Computed values

crystal  space group  system  functional  remark  result
dissociative electron attachment to gas-phase WFCl$_{4}$ yielding Cl⁻ and WFCl$_{3}$  -  -  CCSD(T)//ωB97X-D3(BJ)  not checked against measurements  thermochemical threshold at 0 K -0.50 eV
α-cristobalite SiO2(101) with 4.9 single silanols per nm²  -  band of the bend of OH bonded to Hf (the higher in wavenumber of 2 such; one mode per cell) at the reacting site after the step Hf-O-H* + SiMe3(NMe2) → Hf-O-SiMe3* + HNMe2 (earlier: HfCl4 binds at O-H and loses Cl as HCl, then H2O replaces the grafted group's Cl with OH, releasing HCl (three times)), 1.6 nm² cell  DFT-PBEsol  not checked against measurements; another conformer than in r2SCAN+rVV10; a dipole slope is far from the other methods'; the product may have lower forms; less sure, as it couples to atoms that were held  absolute IR intensity A per cell (E-field perpendicular to the surface) 3.1 km/mol
ordered In$_{0.5}$Ga$_{0.5}$As  -  primary knock-on indium atom, ZB with CuAu ordering, 4 As nearest neighbours, 144-atom cell, 0 K, PKA direction [0.59 -0.24 1], 47° off the nearest-neighbour bond, straight-line miss distance 1.1 Å at the As atom 4.7 Å ahead, single run at 13.1 eV  r2SCAN molecular dynamics  -  PKA displacement at t = 7.61 fs 0.35 Å; PKA displacement at t = 10.05 fs 0.47 Å; PKA displacement at t = 15.06 fs 0.69 Å; PKA displacement at t = 22.98 fs 1.02 Å; PKA displacement at t = 34.41 fs 1.46 Å; PKA displacement at t = 49.86 fs 2.01 Å
the second intermediate in the aqueous oxidation of the Si-H bond of SiH(NH2)2-H (a cluster model of hydrogen-rich nitride or polysilazane) by H2O2  -  3 further explicit waters, etchant at 1 mol/L, multistep oxidation; at this point: adduct  B3LYP-D4/C-PCM  -  interatomic distance r(Si-H) for the bond to the departing group 1.483 Å; new-bond length d(Si–O) 1.764 Å; angle of the new bond relative to the bond to the leaving group 90 °
wurtzite aluminum nitride  -  (Sc$_{\mathrm{Al}}$–H$_{\mathrm{i}}$) defect complex, M$_{tot}$ = 0 μ_B at q = +1, M$_{tot}$ = 1 μ_B at q = 0, metastable state at q = 0  HISS  one charge is never the lowest (negative U); this method missed its lab check  E(1+/0) - E$_{VBM}$ 5.34 eV; E$_{CBM}$ - E(1+/0) 1.28 eV
borosilicate glass with a 4:15 molar ratio of boron to silicon (model composition Si$_{30}$B$_{8}$O$_{72}$)  -  one HF molecule, at one cell's bottleneck, in a ring of 8 Si and 8 O atoms, centred 1.85 Å from the nearest atom of the undisturbed glass, closest contact H to O 1.63 Å  r2SCAN+rVV10  not checked against measurements; the glass is a bond-switching model  permeation energy barrier ΔE$_{perm}$ (top of the easiest pathway through the glass, with the free gas as zero) -0.06 eV; activation energy for diffusion, from the most stable site to the top of the easiest path through the glass 0.51 eV; permeation-barrier zero-point correction ΔE$_{ZPE}$ 0.08 eV
diamond-cubic germanium  Fd$\bar{3}$m, No. 227  Na$_{\mathrm{Ge}}$, charge state -3, off-site Na (interstitial–vacancy-like), free-carrier scattering neglected, defect concentration 1×10²⁰ cm⁻³  HSE06 (partly with r2SCAN force constants) + T-matrix and Boltzmann transport  the same calculation in r2SCAN missed its lab check on dopants that give free carriers; from a small supercell, whose images affect the defect strongly; rough, as an atom is too loosely held to be harmonic  lattice thermal conductivity at 300 K with a boundary scattering length of 20 nm 5.50 W/(m K); lattice thermal conductivity at 300 K with a boundary scattering length of 100 nm 8.96 W/(m K); lattice thermal conductivity at 300 K with a boundary scattering length of 1000 nm 13.5 W/(m K)
4H-silicon carbide  -  (As$_{\mathrm{Si}}$–Cl$_{\mathrm{C}}$) defect complex, 4H polytype, charge +1, spin 1/2, on the hexagonal site of C and the hexagonal site of Si, about Cs symmetry, nucleus: C with 4 Si at 1.88 to 1.89 Å, 4.4 Å from the atom with the most spin  hybrid DFT (HSE06)  -  A(¹³C) principal value (smallest in magnitude) 21.8 MHz; ¹³C hyperfine tensor eigenvalue with the second-largest absolute value 21.8 MHz; largest-magnitude principal value of the ¹³C hyperfine tensor 26.0 MHz; core contribution to A$_{iso}$(¹³C) -0.92 MHz
reaction MoCp(CO)(NO)* → MoCp(CO)* + NO* on Mo(321)  -  -  rev-vdW-DF2  this method missed its lab check  activation energy from the adsorbed reactant 0.48 eV
metathesis reaction IrCl(CO)3 + AlI3 → IrI(CO)3 + AlClI2 in the gas phase  -  -  CCSD(T)//ωB97X-D3(BJ)  not checked against measurements  H(products) − H(reactants) at 298 K -48.9 kJ/mol
sapphire (alumina)  -  Ir$_{\mathrm{Al}}$, charge +1, spin 1/2, about C3 symmetry, nucleus: O with 4 Al at 1.85 to 1.97 Å, 4.38 Å from the atom with the most spin, mean of 3 alike  r2SCAN on HSE06 geometries  in a test radical the isotropic part was over 25% off the all-electron value  ¹⁷O isotropic hyperfine coupling constant -1.82 MHz; anisotropic ¹⁷O hyperfine coupling constant b (A∥ = a + 2b) -0.69 MHz
cobalt (Co)  Fm$\bar{3}$m, No. 225  surface step with line direction [011] on the (100) plane, obtained from the unreconstructed stepped (11 $\bar{1}$ 1) surface with single-layer steps and 13.5 Å terraces  LDA on rescaled PBEsol geometries  such dipoles came out smaller than the few measured ones  step-edge dipole p$_{step}$ per unit cell along the step (positive if the work function drops) 0.072 D
gaseous GaMe2(OiPr)  -  name: isopropoxodimethylgallium  binary-encounter-Bethe (BEB) theory on G0W0 levels//ωB97X-D3(BJ)  not checked against measurements  Maxwellian electron-impact ionization rate coefficient at T$_{e}$ = 2 eV 3.9e-16 m³/s; Maxwellian electron-impact ionization rate coefficient at T$_{e}$ = 3 eV 3.5e-15 m³/s; Maxwellian electron-impact ionization rate coefficient at T$_{e}$ = 5 eV 2.5e-14 m³/s; Maxwellian electron-impact ionization rate coefficient at T$_{e}$ = 10 eV 1.3e-13 m³/s
reaction TiCpCl3* → Ti(cyclo[CCHCHCHCH])Cl3* + H* on Si-terminated C54-TiSi2(111) precovered with 17.6 Ti per nm²  -  slab cell with a surface area of 1.36 nm²  harmonic transition-state theory on optB88-vdW//rev-vdW-DF2  the same calculation in rev-vdW-DF2 missed its lab check on clean surfaces' barriers; only an estimate, as no saddle converged; may be too fast, as any rise to the separated fragments isn't counted; further bonds break past the saddle  base-10 logarithm of the reactive sticking coefficient at 300 °C 0.0
F/h-BN (one atom on a free-standing monolayer with a single N vacancy)  -  TS for traversing the defect, its two faces distinct once relaxed, one named upper by convention  r2SCAN+rVV10  within the noise  harmonic frequency of the adsorbate's 3rd highest mode (substrate held fixed) 91 cm-1
t-hafnium oxide  -  Rh$_{\mathrm{Hf}}$  DFT (r2SCAN)  -  distance between Rh and its nearest neighbor O in the +4 charge state 1.88 Å; Δr(Rh) from the lattice site, q = +4 0.39 Å; distance between Rh and its nearest neighbor O in the +3 charge state 1.91 Å; Δr(Rh) from the lattice site, q = +3 0.30 Å; distance between Rh and its nearest neighbor O in the +1 charge state 1.87 Å; Δr(Rh) from the lattice site, q = +1 0.35 Å